DFT results

Compound & Symmetry & Case & Theory & Remark & Result \\
\hline
HfZrO$_{4}$ & Pc, monoclinic & complex of Si on the Hf site and Sr on the Hf site, polar orthorhombic phase, Hf and Zr in alternate (001) planes, charge -2, C1 symmetry, local vibrational mode: the 2nd highest of 3 & PBEsol at r²SCAN's lattice & its lab check passed, but had no case like this & harmonic wavenumber ν̃ 806 1/cm \\
clean (0001) surface of β-Si$_{3}$N$_{4}$ & - & C atom (in C6H18N3Ti; bonded to 3 H and N; one of 6 alike) of reacted Ti(NMe2)4 (split into C6H18N3Ti (on N and Si) and C2H6N (on Si)), coverage = 0.67/nm2 & HSE06 ΔSCF on r²SCAN+rVV10 geometries & its lab check passed, but had no case like this; the surface is metastable, as it has a lower form; other products may be lower & C 1s core ionization energy (relative to the vacuum level of the surface with no adsorbate, calibrated using one experimental peak) 291.13 eV \\